Simulation summary

Compound, Symmetry, Case, Theory, Remark, Result
(100) Ba2IrO4 surface, I4/mmm, 8.0 Å thick, DFT-PBEsol, -, "near-Fermi-level density of states (DOS, window half-width ≈ 0.2 eV) 0.948 states/eV per atom"
La6GaSn2, -, "film with its surfaces parallel to the (10-10) planes, ~7 Å thick, indexed on the ordered crystal's axes, outermost La replaced by Ce", DFT (LDA), -, "near-Fermi-level density of states (DOS, window half-width ≈ 0.2 eV) 3.474 states/eV per atom; spin polarization ratio near the Fermi energy 55.45 %; highest spin magnetic moment among all atomic sites 0.931 Bohr magnetons"
(11-20) TiPdGe surface, P63mc, 4.2 Å thick, TM, -, "near-Fermi-level density of states (DOS, window half-width ≈ 0.2 eV) 0.800 states/eV per atom"
TiTaCu, P4/nmm, -, DFT-HSE06, -, "near-Fermi-level density of states (DOS, window half-width ≈ 0.2 eV) 0.738 states/eV per atom"
(100) AuCu3 surface, I4/mmm, 5.6 Å thick, DFT-HSE06, doubtful, "near-Fermi-level density of states (DOS, window half-width ≈ 0.2 eV) 0.239 states/eV per atom"
(110) HfZrMoZn surface, F-43m, 9.3 Å thick, optB86b-vdW, -, "near-Fermi-level density of states (DOS, window half-width ≈ 0.2 eV) 0.923 states/eV per atom"
Ti3WNi2, P4/mmm, -, DFT-r2SCAN, -, "near-Fermi-level density of states (DOS, window half-width ≈ 0.2 eV) 1.078 states/eV per atom"
Ag4Al3, -, "(100) film, about 11 Å thick ({211} on the underlying cubic axes), with Cu for the outermost Ag", DFT-HSE06, -, "near-Fermi-level density of states (DOS, window half-width ≈ 0.2 eV) 0.329 states/eV per atom"